| crystal | symmetry | theory | remark | result |
|---|---|---|---|---|
| Gd3NbO7 | Cmcm | r2SCAN | has imaginary modes | most negative vibrational frequency of the lattice -58 1/cm; high-frequency edge of the phonon DOS 832 1/cm |
| lanthanum iron oxide (La$_2$FeO$_5$) | Pnma | r2SCAN+U | has imaginary modes | most negative vibrational frequency of the lattice -70 1/cm |
| ZnSiO3 | Ibam | r2SCAN | has imaginary modes | most negative vibrational frequency of the lattice -19 1/cm; high-frequency edge of the phonon DOS 1142 1/cm; highest zone-centre LO frequency 1142 1/cm |
| tin(IV) sulfide | P6$_3$/mmc | r2SCAN+rVV10 | has imaginary modes | most negative vibrational frequency of the lattice -16 1/cm; high-frequency edge of the phonon DOS 365 1/cm |
| BaScO$_2$F | P4/mmm | r2SCAN | has imaginary modes | most negative vibrational frequency of the lattice -68 1/cm; high-frequency edge of the phonon DOS 693 1/cm; highest zone-centre LO frequency 655 1/cm |
| ThZn$_2$ intermetallic | P6/mmm | r2SCAN | has imaginary modes | most negative vibrational frequency of the lattice -100 1/cm; high-frequency edge of the phonon DOS 197 1/cm |
| lanthanum(III) molybdate | P$\bar{4}$2$_1$m | r2SCAN | has imaginary modes | most negative vibrational frequency of the lattice -39 1/cm; high-frequency edge of the phonon DOS 987 1/cm; highest zone-centre LO frequency 987 1/cm |
| BaAgScTe2Se | Cmcm | r2SCAN+rVV10 | has imaginary modes | most negative vibrational frequency of the lattice -14 1/cm; high-frequency edge of the phonon DOS 237 1/cm; highest zone-centre LO frequency 237 1/cm |
| ZrNiGa intermetallic | P$\bar{6}$2m | r2SCAN | has imaginary modes | most negative vibrational frequency of the lattice -49 1/cm; high-frequency edge of the phonon DOS 275 1/cm |
| barium yttrium gold telluride (BaYAuTe$_3$) | Cmcm | r2SCAN+rVV10 | has imaginary modes | most negative vibrational frequency of the lattice -21 1/cm; high-frequency edge of the phonon DOS 180 1/cm; highest zone-centre LO frequency 180 1/cm |
| bcc elemental tin | - | r2SCAN | has imaginary modes | most negative vibrational frequency of the lattice -28 1/cm; high-frequency edge of the phonon DOS 86 1/cm |
| VBr$_2$·2H$_2$O | C2/m | r2SCAN+U+rVV10 | has imaginary modes | most negative vibrational frequency of the lattice -33 1/cm; high-frequency edge of the phonon DOS 3678 1/cm; highest zone-centre LO frequency 3678 1/cm |
| Ag2NiScF7 | Imm2 | r2SCAN+U | has imaginary modes | most negative vibrational frequency of the lattice -27 1/cm; high-frequency edge of the phonon DOS 596 1/cm; highest zone-centre LO frequency 584 1/cm |
| bismuth aluminum oxide (BiAlO$_3$) | R3m | r2SCAN | has imaginary modes | most negative vibrational frequency of the lattice -94 1/cm; high-frequency edge of the phonon DOS 763 1/cm; highest zone-centre LO frequency 694 1/cm |
| iron oxide (Fe$_{15}$O$_{16}$) | C2/m | r2SCAN+U | has imaginary modes | most negative vibrational frequency of the lattice -409 1/cm; high-frequency edge of the phonon DOS 684 1/cm; highest zone-centre LO frequency 676 1/cm |
| copper vanadium fluoride (CuVF$_6$) | I4/mmm | r2SCAN | has imaginary modes | most negative vibrational frequency of the lattice -77 1/cm |